Calculated properties

Crystal	Space group	Case	Theory	Remark	Result
fourth transition state in the aqueous cleavage of the Si-Si bond of SiH2(NH2)-SiH3 (a cluster model of silicon-rich nitride) by F⁻	-	3 further explicit waters, etchant at 1 mol/L, associative path; at this point: Si-Si breaks	ωB97M-V/SMD//B3LYP-D4	-	Si(central)–Si(leaving) Wiberg index 0.31; IAO partial charge of the central Si 1.22 e; IAO charge on the leaving Si -0.21 e
HCl-modified a-HfO2 (0.8 HCl per nm² added to the bare surface)	-	recoil ejection of HfCl from the surface, kick along the outward normal to the group HfCl as a whole, which has 5 Hf-O bonds to the surface and whose Hf lies 2.21 Å below the highest atom, 1.19 nm² cell at 0 K, one trajectory after a recoil of 25.37 eV	r2SCAN molecular dynamics	may be off, as the trajectory didn't conserve energy well; a learned potential made the glass	ΔE_pot at 11.8 fs 1.54 eV; ΔE_pot at 22.3 fs 3.72 eV; ΔE_pot at 34.3 fs 5.69 eV; ΔE_pot at 47.8 fs 7.71 eV; ΔE_pot at 62.8 fs 9.94 eV; ΔE_pot at 80.8 fs 10.48 eV
a free-standing (100) film of 6 cation layers cut from polar orthorhombic (Pca21) Hf0.5Zr0.5O2	-	polar axis c, Hf and Zr in alternate planes, 1×2 cell, bare, doped with 1 Y for Hf and 1 interstitial H per 51 Å² cell, dopants in the second cation layer at the face with the lower vacuum level before doping	r2SCAN+rVV10	not checked against measurements; includes a move of the H to the surface	average ECN of Y 7.0; ⟨d_bond⟩ of Y 2.274 Å; average Bader charge on the yttrium atoms 2.24 e; nearest Y–H separation 6.17 Å; mean per-bond change in bond vector at large distances from the dopants 0.01 Å
HZO (HfZrO4)	Pc	yttrium at the zirconium position, polar orthorhombic phase, Hf and Zr in alternate (001) planes, charge 0, spin 1/2, about C1 symmetry, nucleus: Zr with 7 O at 1.98 to 2.27 Å, 3.12 Å from the atom with the most spin	r2SCAN on HSE06 geometries	a lower, rearranged state exists; the isotropic part lacks core polarization; in a test radical the isotropic part was over 25% off the all-electron value	⁹¹Zr anisotropic hyperfine coupling constant b (A∥ = a + 2b) -0.37 MHz
zinc-blende GaP	F-43m	N on P's site next to a vacancy of Ga, charge -1, spin 1, about C3v symmetry, nucleus: Ga with 4 P at 2.34 to 2.37 Å, 2.34 Å from the atom with the most spin, mean of 3 alike	DFT-HSE06	-	spin-up minus spin-down electron count in the atom's Voronoi cell 0.006 electrons; s contribution to the site's PAW-sphere spin magnetisation -0.003 electrons; site-projected net spin of p character (PAW sphere) -0.002 electrons; d-projected spin magnetization within the atom's PAW sphere 0.007 electrons
aqueous cleavage of the Si-O bond of Si(OH)-O at a corner of the cube Si8O12, whose other corners bear H (a cluster model of SiO2) by HF with H3O⁺	-	3 further explicit waters, etchant at 1 mol/L, its parts already together, associative path	LC-ωPBE-D3(BJ)/SMD//B3LYP-D4	this method missed its lab check	Gibbs energy of activation at 25 °C taken as the largest increase from the reactants or any preceding minimum 77.5 kJ mol⁻¹; base-10 logarithm of the per-bond Eyring rate in s⁻¹ at 25 °C and a pre-associated etchant concentration of 1 mol L⁻¹ -0.8
tetragonal STO	I4/mcm	cobalt at the titanium position, charge +1, spin 1, about C1 symmetry, nucleus: O with 1 Co at 1.75 Å, 1 Ti at 2.27 Å and 4 Sr at 2.66 to 2.83 Å, 1.75 Å from the atom with the most spin	DD-PBE0 on HSE06 geometries	a lower, rearranged state exists; some of the distortion may be the host's own	a_iso(¹⁷O) -12.1 MHz; ¹⁷O dipolar hyperfine coupling T (A∥ = a_iso + 2T) 15.0 MHz; ¹⁷O quadrupole coupling constant -4.71 MHz; spin-up minus spin-down electron count in the atom's Voronoi cell 0.320 electrons
clean monoclinic ZrO2(-111) surface	-	surface O atom (bonded to 2 Zr, and to C of the adsorbate; 0.1 Å above the adsorbate-free surface's top heavy atom) beside intact adsorbed W(CO)6, coverage 0.75 per nm²	HSE06 ΔSCF on r2SCAN+rVV10 geometries	its lab check passed, but had no case like this	O 1s core-level binding energy (CLBE, from the surface's pre-adsorption vacuum level, aligned to one measured peak) 536.46 eV; O 1s binding energy shift relative to the substrate peak 1.28 eV